When Rb2TlPO4 [Imm2] is calculated with SCAN, the volume is 18.6 Å³ per atom.

We ran rev-vdW-DF2 on Sn2BiNbO6 [R3] (+3% uniaxial strain along [11-20]) (remark: doubtful) and found that its mean electron mass is 1.53 electron masses.

We ran LDA on Cd2Pd6B [Fm-3m] (remark: doubtful: it includes the strain energy of another functional's geometry) and found that its energy of formation is -0.44 eV per atom.

When PbTeWO6 [P3] is calculated with HSE, the calculated band gap is 4.10 eV.

When Heusler TiCo2Al [Fm-3m] (+2% uniaxial strain along [001]) is calculated with GGA-PBEsol, the volume is 12.0 Å³ per atom.

When Hf2TiTe6 [C2/m] (-2% biaxial strain in the (100) plane) is calculated with rev-vdW-DF2, the volume is 29.1 Å³ per atom.

We ran r²SCAN on Ca2Ni3PdGe2P2 [C2] and found that its density of states within about 0.2 eV of the Fermi level is 0.521 states/eV per atom.

When Fe3ZnCd2 [P4/mmm] is calculated with LDA (remark: without LO-TO splitting), the top optical phonon is 268 cm⁻¹.